DFT results

TaNb2Al9 (C2/m) by MACE-MPA-0 (machine-learned potential) → formation enthalpy -0.41 eV per atom
Sr2TiOsO6 (Fm-3m, cubic), F dopant on an O site, 1-in-18 replacement by HSE06 (remark: doubtful: the cell isn't fully relaxed) → electronic density of states near the Fermi level (within about 0.4 eV) 0.182 states/eV per atom
rock-salt HfN, Pt dopant on a Hf site, 1-in-16 replacement by PBEsol (remark: doubtful) → ΔE_sub 5.41 eV
Ta2VO6(010) (C2/m, monoclinic), thickness t = 7.4 Å by LDA → IP 3.54 eV
Ru2Co2CuAl5(110) (P4/mmm, tetragonal), thickness t = 4.2 Å by PBEsol (remark: doubtful) → magnetic moment 0.13 μB per atom
LaFeCoAsN (Cmc2_1, orthorhombic) by r2SCAN (remark: doubtful: the reference from which the result counts may be unsound) → mixing energy relative to LaCo2AsN and LaFe2AsN in the Cmcm structure -97.48 meV/atom
Ba2Zn(110) (I4/mmm, tetragonal), thickness t = 14.3 Å by r2SCAN+SOC → electronic density of states near the Fermi level (within about 0.2 eV) 1.047 states/eV per atom
HfNi3Ge2(10-10) (P6_3/mmc, hexagonal), thickness t = 7.0 Å by r2SCAN → electronic density of states near the Fermi level (within about 0.2 eV) 0.613 states/eV per atom
MgAg2Cu (I-4m2, tetragonal) by PET-OMat-S (machine-learned potential) → Hill-averaged shear modulus GH 24.04 GPa, Hill-averaged Young's modulus 65.69 GPa, elastic tensor component C11 92.28 GPa, elastic tensor component C12 77.85 GPa, elastic tensor component C13 72.80 GPa, elastic tensor component C33 105.4 GPa
KInTe2(100) (I4/mcm, tetragonal), thickness t = 17.1 Å by PBEsol → IP 5.36 eV
tetragonal YSi2, Nb dopant on a Si site, 1-in-20 replacement by HSE06 → ΔE_sub 0.60 eV
NiAs-type AlAs (P6_3/mmc, hexagonal), Mn dopant on an Al site, 1-in-18 replacement by r2SCAN (remark: doubtful) → electronic density of states near the Fermi level (within about 0.4 eV) 0.186 states/eV per atom